Computed values

Hf2SnS4Se2 [Cm] by LDA (remark: doubtful: it includes the strain energy of another functional's geometry) => E$_{f}$ -1.2 eV/atom
RhAuCuZn [F-43m], (110) surface, 6.4 Å film by HSE12s => mean density of states in a window of roughly ±0.2 eV centred on E$_{F}$ 0.252 states/eV per atom
monoclinic Sr$_{6}$SeTe$_{5}$ [C2/m] by HSE06 => unit-cell edge length a 8.119 angstrom, b-axis length 14.06 angstrom, cell parameter along the c axis 8.116 angstrom, theoretical density 4.724 g/cm3, average nearest-neighbour interatomic distance 3.260 angstrom, lattice angle β of the conventional cell 109.5 deg
Ca2AgIn8 [P4/mmm] by PBEsol => mean density of states in a window of roughly ±0.4 eV centred on E$_{F}$ 0.437 states/eV per atom
(11$\bar{2}$0)-oriented trigonal ordered Ga$_{0.5}$Al$_{0.5}$P$_{0.5}$As$_{0.5}$ surface [P3m1], 7.8 Å thick film by r2SCAN => VBM depth below vacuum 5.7 eV
lithium hafnium chloride (Li$_{2}$HfCl$_{6}$), substitutional S on the Cl site in a sheet, sublattice concentration 1/24 by HSE06 => substitution energy E$_{sub}$ 3.0 eV
trigonal NbWAl$_{10}$ [P312], substitutional Hg on the Al site (site 2 of 5), sublattice concentration 1/40 by BLYP => mean density of states in a window of roughly ±0.4 eV centred on E$_{F}$ 0.408 states/eV per atom
(100)-oriented tetragonal Ni$_{2}$AuIn surface [I$\bar{4}$m2], 5.7 Å thick film by PBEsol => specific surface energy 1.6 J/m2